First-principles data

According to r²SCAN with HSE06 band edges, a Sn-for-As substitution in luzonite Ga$_{0.75}$Al$_{0.25}$As (P$\bar{4}$3m) (atomically ordered alloy) (remark: this method missed its lab check) has a lowest stable charge of -1 e.
According to r²SCAN+rVV10 with HSE06 band edges, Pt on Ge's site in Ge4SeS3 (P-1) (an ordered alloy, on the 2i site with 2 S + 1 Se neighbours at a mean 2.48 Å) (remark: a charge may not be stable; a further charge may be stable) has a lowest stable charge of -4 e.
At the DD-RSH-CAM level, a P-for-Se substitution in ordered Mg$_{0.125}$Zn$_{0.875}$Se (F$\bar{4}$3m) (ordered alloy, 16e Wyckoff site, mixed Zn3Mg1 coordination shell, average bond length 2.47 Å) (remark: a lower state may be missing; a further charge may be stable; this method missed its lab check) shows a lowest stable charge of -1 e.
At the r²SCAN+rVV10 with HSE06 band edges level, a Pd-for-Sb substitution in BiSbTe$_{3}$ (P2/m) (atomically ordered alloy) (remark: a charge may not be stable; this method missed its lab check) shows a lowest stable charge of -3 e.
At the r²SCAN+rVV10 with HSE06 band edges level, C at an interstitial site in ordered Ga$_{0.5}$Al$_{0.5}$Sb (P$\bar{4}$m2) (atomically ordered alloy) (remark: a charge may not be stable; a lower state may be missing) shows a lowest stable charge of -2 e.
According to DFT-HSE06, interstitial N in rhombohedral Bi2Se3 (R-3m) (remark: a lower state may be missing; a further charge may be stable; this method missed its lab check) has a lowest stable charge of -1 e.
According to r²SCAN with HSE06 band edges, a Cu-for-Al substitution in YAG (YAG) (Wyckoff 16a site, 6-fold coordinated by O, mean neighbour distance 1.92 Å) (remark: this method missed its lab check) has a lowest stable charge of -2 e.
At the r²SCAN with HSE06 band edges level, a Rh-for-Ge substitution in quartz-type germanium dioxide (remark: a charge may not be stable; a further charge may be stable) shows a lowest stable charge of -3 e.